Simulation summary

We ran DFT-HSE06 on RbMg$_4$Sb$_3$ (space group P4/mmm, tetragonal) and found that its theoretical band-gap energy is 1.36 eV.
We ran MACE-MPA-0 (machine-learned potential) on TiRu$_4$Al$_3$ (space group I4/mmm, tetragonal) (remark: without LO-TO splitting) and found that its highest phonon wavenumber at q = 0 (without LO–TO splitting) is 324 cm-1.
We ran DFT-PBEsol on Gd5AsSb4 (space group I4/mmm) (on the lattice of Y5AsSb4) and found that its total magnetic moment per atom is 3.49 μ_B/atom.
When Pb$_2$AlTaO$_6$ (space group Fm$\bar{3}$m, cubic) is calculated with DFT-r2SCAN, the frequency of the lowest Γ-point optical mode (negative values denote imaginary frequencies) is 28.92 cm-1.